{"compound": "La4CS3", "space_group": "P2/c", "method": "r2SCAN", "5d-projected local density of states at the Fermi level per eV per lanthanum atom": 0.58, "4f-projected local density of states at the Fermi level per eV per lanthanum atom": 0.097, "2p-projected local density of states at the Fermi level per eV per carbon atom": 0.11, "3p-projected local density of states at the Fermi level per eV per sulfur atom": 0.053}